Within r²SCAN+rVV10, the reaction Sr-O + NH3 → Sr-NH2 + H-O of one molecule with one Sr-O bond in SrTiO3 (amorphous) (at one 2.5 Å bond picked as typical, with the attacked Sr bonded to 8 O, and the leaving O to 1 Ti and 4 Sr at angles of 87°, 95°, 104° and 105° to the bond) (remark: this method missed its lab check on reaction energies; a learned potential made the glass; other bonds change too; the search is unsure in glasses with a metal; the attacked bond doesn't fully break) is found to have a reaction energy (from the free gas and the empty glass, negative if favourable) of 1.00 eV.

Within LAK on r²SCAN geometries, an O atom (bonded to 3 Ga; to 4 Ga without the defect; 3.42 Å from the defect) at interstitial H (charge +1; as a hydroxyl; nearest metals Ga at 2.5 Å, Ga at 2.5 Å, Ga at 2.7 Å, Ga at 2.9 Å and Ga at 3.1 Å) in a-Ga2O3 (remark: such values missed their lab check; a learned potential made the glass) is found to have a quadrupole coupling C_Q of ¹⁷O of 5.22 MHz.

Within DFT (PBEsol), perovskite SrZrO3 with 1 Mg for Zr and 1 O vacancy in 8 formula units (lowest arrangement found, stress-free, space group P1, pseudocubic axes a ≤ b ≤ c) (remark: not checked against measurements; the cell is polar, so this may be a frozen ferroelectric's response; includes local shifts around the defects) is found to have an ionic polarization from formal charges of 4.6 μC/cm².

Within DFT (r2SCAN), an In atom (bonded to 5 O; to 6 O without the defect; 2.47 Å from the defect) at an O vacancy (charge 0; the missing O was bonded to 2 In and 2 Zn; nearest metals In at 1.5 Å, Zn at 2.0 Å, In at 2.5 Å, Zn at 2.5 Å and Zn at 3.3 Å) in amorphous InZnO_x (In/Zn = 1/5) (remark: such values missed their lab check, which had only other elements; a learned potential made the glass; includes a lasting rearrangement of the glass) is found to have a quadrupole coupling C_Q of ¹¹⁵In of -206 MHz and a field-gradient asymmetry η of 0.61.

The N-Y pair (N_{O}–Y_{Zr}) in ordered Hf0.5Zr0.5O2 (Pc, monoclinic) (polar orthorhombic phase, Hf and Zr in alternate (001) planes, charge +2, at a 3-fold site of O, C1 symmetry, local vibrational mode: the only one) was studied in PBEsol at r²SCAN's lattice (remark: its lab check passed, but had no case like this; the structure may be metastable in r2SCAN), where its harmonic wavenumber equals 937 cm-1.

Within r²SCAN on r²SCAN+rVV10 geometries, a surface F atom (bonded to Si, and to Hf of the adsorbate; level with the adsorbate-free surface's top heavy atom) beside intact adsorbed Hf(OMe)4 on β-Si3N4(0001) with 6.0 F and 6.0 NH per nm² (coverage 0.67 × 10¹⁴ cm⁻²) (remark: at best metastable, as a reacted form is lower) is found to have a Bader charge of F (ground state) of -0.87 e and a Bader charge of F (with the core hole, counting its charge) of -0.07 e.

the Co-decorated Σ7(321)/[-111] STGB in fcc-Ir (replacing Ir, 3.62 solute atoms per nm²) was studied in r²SCAN + Landauer transport (remark: this method missed its lab check on pure metals' clean boundaries; what a magnetic solute adds depends strongly on the functional; may not be converged), where its specific resistance of one spin channel alone (spin up) equals 1.80 fΩ m² and its specific resistance of one spin channel alone (spin down) equals 1.72 fΩ m².

the gas-phase dissociative electron attachment e⁻ + AlMe2(NC4H8) → AlMe2⁻ + NC4H8 (ligand: pyrrolidino) was studied in ωB97M-V//ωB97X-D3(BJ) (remark: not checked against measurements), where its thermochemical threshold energy at 0 K equals 3.18 eV.

Within r²SCAN with half a core hole, an O atom (neighbours Ga at 1.86 Å (which has 4 O), Ga at 1.91 Å (5 O), Zn at 1.94 Å (4 O)) in amorphous GaZnO_x (Ga/Zn = 1/2) (quenched structure 6, no defects, broadening of 1 eV, energy axis shifted so the ZnO peak matches experiment) (remark: not checked against measurements; a learned potential made the glass) is found to have a peak cross-section of the O K-edge absorption (1st of 2 peaks) of 1.06 Mb and a peak cross-section of the O K-edge absorption (2nd of 2 peaks) of 1.23 Mb.

Within DFT (r2SCAN), interstitial B paired with interstitial N in Ru (P63/mmc, hexagonal) (96-site supercell, B–N distance 4.30 Å, no shared host neighbors, B coordinated by 6 Ru and N by 6 Ru) is found to have a change in the relaxation volume on pairing of 0.1 Å³, a largest displacement of a host atom of 0.13 Å, a Bader charge of B of -0.04 e, a shortest B-Ru distance of 2.02 Å, a Bader charge of N of -1.09 e and a shortest N-Ru distance of 2.00 Å.

Within PBEsol + harmonic transition-state theory on rescaled r²SCAN geometries and vibrations, migration of the P interstitial in TaC (Fm-3m, cubic) (P_C at rest (C ejected), p(PH3) = p(H2) = 1 bar, infinite dilution, compound formation suppressed) (remark: not checked against measurements; the small cell strains the interstitial, raising its energy; the small cell strains the saddle, raising its energy; reaching this path from the most stable site may cost more) is found to have a log10 of the permeability in atoms/(m s) (100 °C) of -108.4, a log10 of the permeability in atoms/(m s) (400 °C) of -49.9 and a log10 of the permeability in atoms/(m s) (800 °C) of -22.7.

Within rev-vdW-DF2, Hf adatom on freestanding monolayer 1T-SnS2 (remark: depends on the cell's size; at one charge the adatom has sunk in, nearly as a split interstitial; a carrier spreads over the cell; the same atoms are lower as another defect; such values missed their lab check) is found to have a transition level above valence band (0/-1) of 2.14 eV, a transition level below conduction band (0/-1) of -0.66 eV and a transition level relative to the vacuum level (0/-1) of -4.80 eV.

Within PBE0-D3(BJ)//ωB97X-D3(BJ), the gas-phase ligand exchange V(N(CH3)2)4 + SiH2Cl2 → V(N(CH3)2)3Cl + SiH2ClN(CH3)2 (remark: not checked against measurements; part of the path wasn't followed, so the barrier may be higher) is found to have an activation enthalpy at 298 K (from separated reactants, doublet path) of 20.7 kJ/mol.

Within optB86b-vdW, a bilayer of GaSe-type Ga2SeTe (Se-Ga-Ga-Te from the bottom) in AbbA AccA stacking (registry given bottom first, anions in caps) (remark: not checked against measurements) is found to have an electrostatic potential step (vacuum above minus below) of 709.4 mV.

the reaction TiBr* → Ti* + Br* on Al-terminated Al3Ti(110) precovered with 5.7 Al(CH3) per nm² (slab cell with a surface area of 1.4 nm²) was studied in r²SCAN+rVV10//rev-vdW-DF2 (remark: this method puts whole depositions too far uphill; the layer rearranges into a lower form than its reference; an adsorbed state may be short-lived; the layer has a lower arrangement that the search missed; the search may have missed a lower arrangement of the layer), where its reaction energy (each species adsorbed separately) equals 0.48 eV.

The reaction Si-O + CH3OH → Si-OCH3 + H-O of one molecule with one Si-O bond in amorphous Zn2SiO4 (at one 1.65 Å bond picked as typical, with the attacked Si bonded to 4 O, and the leaving O to 1 Si and 2 Zn at angles of 90° and 161° to the bond) was studied in rev-vdW-DF2 on r²SCAN+rVV10 geometries (remark: the same calculation in r2SCAN+rVV10 missed its lab check on reaction energies; a learned potential made the glass; other bonds change too; the search is unsure in glasses with a metal; the attacked bond doesn't fully break; includes a lasting rearrangement of the glass), where its reaction energy (from the free gas and the empty glass, negative if favourable) equals 2.30 eV.

Si3N4/Si(111) interface with a nearby nitrogen vacancy (distance to interface 1 = 5.4 Å, in a-Si3N4, Si coordination number 3) was studied in HISS (remark: one site in one model; shallow levels aren't counted; the defect moves or rebonds away from this site), where its stable charge with the Fermi level at the VBM of Si equals 1 e and its stable charge with the Fermi level at the CBM of Si equals -1 e.

The reaction In-O + CH3OH → In-OCH3 + H-O of one molecule with one In-O bond in In2O3 (amorphous) (for one 2.19 Å bond chosen as representative, with 6 O around the In under attack and 4 In around the leaving O, at 97°, 98° and 99° to the bond) was studied in PBE0-D3(BJ) on r²SCAN+rVV10 geometries (remark: a learned potential made the glass; the molecule splits at another bond first; the attacked bond doesn't fully break), where its theoretical gap of the cell at Γ (in the product) equals 2.68 eV.

A S-on-C substitution next to a vanadium-on-Si substitution in 4H-SiC (P63mc, hexagonal) (4H polytype, q = +2, S = 1/2, kk configuration on C and Si sites, near-Cs symmetry) was studied in DD-PBE0 on HSE06 geometries, where its net spin on all the C atoms equals 0.01 electrons, its net spin on all the S atoms equals 0.01 electrons, its net spin on all the Si atoms equals 0.05 electrons and its net spin on all the V atoms equals 0.93 electrons.

Within HSE06 on r²SCAN geometries, the 102 O atoms in amorphous GaZnO_x (Ga/Zn = 5/1) (pristine, quenched model 5) (remark: such values missed their lab check; a learned potential made the glass) is found to have a mean size of the quadrupole coupling C_Q of ¹⁷O (over all) of 5.17 MHz, a mean size of the quadrupole coupling C_Q of ¹⁷O (over the 89 bonded to 3 metals) of 5.45 MHz and a mean size of the quadrupole coupling C_Q of ¹⁷O (over the 11 bonded to 4 metals) of 2.96 MHz.

Within rev-vdW-DF2, the activated complex for silicon diffusion into the (111) face of platinum (θ_Si = 2.1 atoms/nm², between the lowest surface minimum and the lowest subsurface minimum at depth ≤ 2.15 Å) (remark: the saddle leads to a state with a displaced host atom) is found to have a vibrational frequency of Si in the fixed host (lower of two modes across the path) of 306 cm⁻¹ and a vibrational frequency of Si in the fixed host (higher of two modes across the path) of 477 cm⁻¹.

The etch step (*Ge)(*GeH)2Ge(OH) + H2O(g) + H2O(g) → (*Ge)(*GeH)Ge(OH)2 + *GeH2 + H2O(g) (H2O breaking the Ge-Ge chain bond, with a second H2O as the proton's relay) on H-Ge(110) surface with each top Ge atom singly terminated (A_cell = 1.36 nm²) was studied in r²SCAN+rVV10 (remark: its k-points omit Γ, so the gap may be too wide), where its lowest unoccupied level of the slab (after the step, with any gaseous product gone, relative to vacuum) equals -3.00 eV.

The reaction O-SiMe3* + AlCl3 → O-AlCl2* + SiMe3Cl (inhibitor's displacement; following O-H* + SiMe3(NMe2) → O-SiMe3* + HNMe2; the grafted Si is bonded to one O of the surface) on SiO2(101) surface (α-cristobalite) bearing 4.9 OH/nm² as single silanols (in-plane supercell area 1.63 nm²) was studied in HSE06-D3(BJ)//r²SCAN+rVV10 (remark: not checked against measurements; a higher saddle may lie on the way; other bonds change too), where its activation barrier (largest rise from a minimum to a saddle) equals 1.39 eV and its reverse barrier (largest rise from a minimum to a saddle) equals 1.17 eV.

Within transition-state theory on rev-vdW-DF2//r²SCAN+rVV10, the reaction H* + H* → H2(g) (recombinative desorption) at neighbouring atoms of two dimers in one row (Si-H and Si-H) on H-covered Si0.25Ge0.75(001)-2×1, strained to the lattice of Si (−3.0%) (2.36 nm² cell) (remark: r2SCAN+rVV10 missed its lab check on barriers; its electronic state is in doubt; one random arrangement of the alloy) is found to have a log10 of the rate constant of crossing the barrier in s⁻¹ (300 °C) of -3.9, a log10 of the rate constant of crossing the barrier in s⁻¹ (400 °C) of -1.2 and a log10 of the rate constant of crossing the barrier in s⁻¹ (500 °C) of 0.9.

Within DFT (r2SCAN), an O atom (bonded to 1 In, 1 Ga and 1 Zn; 3.32 Å from the defect) at interstitial H (charge -1; as a hydroxyl; nearest metals Ga at 2.3 Å, Zn at 2.5 Å, In at 2.6 Å, In at 2.8 Å and Zn at 2.8 Å) in amorphous In-Ga-Zn oxide (In:Ga:Zn = 3:1:2) (remark: not checked against measurements; a learned potential made the glass; it may ionize in a larger cell; metals trap two of the electrons, and in HSE06 such forms are almost never as stable as charge +1; without the cell's charged background, about 0.2 eV higher per unit of positive charge; with the core hole its sign may differ) is found to have an initial-state O 1s binding-energy shift (relative to its element's mean in the defect-free film) of -0.20 eV and an initial-state O 1s binding-energy shift (relative to the same atom without the defect) of 0.08 eV.

Within r²SCAN on r²SCAN+rVV10 geometries, the reaction Zn-O + H2 → Zn-H + H-O of one molecule with one Zn-O bond in ZnSnO3 (amorphous) (at a representative 2.07 Å Zn–O bond, attacked Zn coordinated by 4 O, leaving O by 3 Zn and 1 Sn at 80°, 109° and 125° to the bond) (remark: the same calculation in r2SCAN+rVV10 missed its lab check on reaction energies; a learned potential made the glass; other bonds change too; the search is unsure in glasses with a metal; reducing the cations instead may be far more favourable; the energy may include a settling of the glass) is found to have a reaction energy (from the free gas and the empty glass, negative if favourable) of 1.68 eV.

HfF3(ads) → HfF2(ads) + F(ads) on HfN(100) with mixed Hf/N termination was studied in harmonic transition-state theory on RPBE//rev-vdW-DF2, where its log10 of the forward rate constant in s⁻¹ (200 °C) equals -0.5, its log10 of the forward rate constant in s⁻¹ (300 °C) equals 1.7, its log10 of the forward rate constant in s⁻¹ (400 °C) equals 3.3 and its log10 of the backward rate constant in s⁻¹ (300 °C, per site at unit coverages) equals 4.3.

An ordered monolayer of the thiol C6H6S (R-SH → RS* + H*, R = phenyl, H* on a surface anion) on bare GaN(10-10) was studied in r²SCAN+rVV10 on rev-vdW-DF2 geometries (remark: this kind of calculation missed its lab check), where its packing density with the lowest energy per molecule (out of 2.43, 3.04 and 4.06) equals 2.43 molecules/nm².

Within harmonic transition-state theory on rev-vdW-DF2, the reaction Al(CH3CH(CH2)CH3)(Cp)* → Al(Cp)* + CH3CH(CH2)CH3* on Al/Rh-terminated RhAl(110) (remark: this method missed its lab check on barriers; an adsorbate's ring lies on the surface, and has nearly left its metal) is found to have a log10 of the forward rate constant in s⁻¹ (200 °C) of 2.8, a log10 of the forward rate constant in s⁻¹ (300 °C) of 4.8 and a log10 of the forward rate constant in s⁻¹ (400 °C) of 6.2.

Within harmonic transition-state theory on RPBE//rev-vdW-DF2, O* + HCl* → Cl* + OH* on Ni(111) (remark: the path may rise further; only an estimate, as no saddle converged) is found to have a log10 of the forward rate constant in s⁻¹ (200 °C, per site at unit coverages) of 10.9, a log10 of the forward rate constant in s⁻¹ (300 °C, per site at unit coverages) of 10.9, a log10 of the forward rate constant in s⁻¹ (400 °C, per site at unit coverages) of 10.9 and a log10 of the backward rate constant in s⁻¹ (300 °C, per site at unit coverages) of 2.8.

The reaction Si-C + HCl → Si-Cl + H-C of one molecule with one Si-C bond in amorphous silicon oxycarbide with 9% C and no H (modelled as Si42C10O64) (lowest found in a search over such bonds) was studied in rev-vdW-DF2 on r²SCAN+rVV10 geometries (remark: barely checked against measurements; the glass is a bond-switching model; probably about 0.2 eV too low, to judge by coupled cluster on molecules), where its transition-state energy (relative to the free gas and the empty glass) equals 1.19 eV.

A gain peak (mostly the O-H stretch of weakly hydrogen-bonded OH bonded to two Al; the higher in wavenumber of 2 such) in the infrared difference spectrum (after less before, reacting groups only, field normal to the surface, 20 cm-1 line width) of the step O-H* + HfBr4 → O-HfBr3* + HBr on hydroxylated α-Al2O3(0001) surface with 15.3 bridging OH groups per nm² (1.4 nm² per periodic cell) was studied in r²SCAN+rVV10 (remark: not checked against measurements; the product may have lower forms), where its infrared intensity gained (per cell, as that of one line of the same height) equals 100 km/mol.